At the HSE12s level, the Au_{Cu} defect (site 1 of 2) in LaCu₆In₆ (space group C2/m, #12) (1-in-12 replacement) shows an average DOS within approximately ±0.4 eV of the Fermi level of 0.218 states/eV per atom.

At the HSEsol+SOC level, MoRuGe (112̄0) (space group P6̄m2, #187) (8.4 Å thick film) shows a theoretical VBM–CBM gap of 0.0 eV.